DFT results

La2CrCoO6 (R-3) was studied in PBEsol+U (remark: doubtful: it includes the strain energy of another functional's geometry), where its LaCoO₃–LaCrO₃ mixing energy (R3̄c endmembers as reference) equals 21.31 meV atom⁻¹.